DFT results

Hf$_2$CS$_2$ (P$\bar{3}$m1) by r2SCAN+rVV10 -> cell volume per atom 17.9 Å^3/atom
Mg$_2$CdS$_3$ (Fdd2) by HSE -> cell volume per atom 23.5 Å^3/atom